layered hexagonal (held flat) Al0.67Sc0.33N with As on 4.17% of the anion sites (0 GPa, Al32Sc16N46As2 quasirandom supercell, single configuration) was studied in r²SCAN+rVV10, where its unit-cell volume per cation site equals 22.52 Å³ and its axial ratio c/a equals 1.231.

polar orthorhombic (Pca21) ZrO2 with La on 6.25% of the cation sites and compensating vacancies on 1.56% of the O sites (Zr30La2O63 SQS supercell, one configuration, matched to the polar phase's (111) plane at +1% biaxial strain, own lowest-energy orientation) was studied in r²SCAN+rVV10, where its unit-cell volume per cation site equals 34.95 Å³ and its σ_∥ (mean in-plane stress, tensile positive) equals 3.2 GPa.

polar orthorhombic (Pca21) Hf0.5Zr0.5O2 with Lu on 6.25% of the cation sites and compensating vacancies on 1.56% of the O sites ((111) layer under equibiaxial strain of +2%, one Hf15Zr15Lu2O63 special quasi-random cell, domain-wall-free switching with interchange of spacer and polar sublayers) was studied in r²SCAN+rVV10, where its volume per cation site at the transition state equals 34.22 Å³ and its calculated E_g (at the transition state) equals 4.10 eV.

Within r²SCAN+rVV10, wurtzite AlN with Mg on 16.7% of the cation sites and Si on 16.7% of the cation sites ((0001) film at +2% biaxial strain, one quasi-random Al32Mg8Si8N48 cell, uniform polarization reversal through the layered hexagonal structure) is found to have a volume per cation site at the transition state of 18.88 Å³, a saddle-point c/a ratio of 1.358 and a calculated E_g (at the transition state) of 3.51 eV.